First-principles data

Task: estimate the DFT-r2SCAN result for K₄Al₃Si₃O₁₂Cl sodalite (temperature: 300).
Answer: LTC in the direction of easiest heat flow at 300 K from the phonon Boltzmann equation at the r2SCAN level 2.33 W/m-K, lattice contribution to the thermal conductivity at 300 K (directional average, single isotope per element, r2SCAN + BTE) 2.34 W/m-K, four-phonon (4ph) share of scattering among the phonons responsible for heat transport at 300 K from the Peierls–Boltzmann equation in r2SCAN 9 % and phonon MFP at 50% of cumulative κL at 300 K from the Boltzmann transport equation with r2SCAN 26.4 nm

Q: What does DFT-r2SCAN give for mullite-type PbAlO(BO₃) (temperature: 300)?
A: The LTC in the direction of easiest heat flow at 300 K from the phonon Boltzmann equation at the r2SCAN level is 6.39 W/m-K, the lattice contribution to the thermal conductivity at 300 K (directional average, single isotope per element, r2SCAN + BTE) is 5.02 W/m-K, the four-phonon (4ph) share of scattering among the phonons responsible for heat transport at 300 K from the Peierls–Boltzmann equation in r2SCAN is 5 % and the phonon MFP at 50% of cumulative κL at 300 K from the Boltzmann transport equation with r2SCAN is 41.3 nm.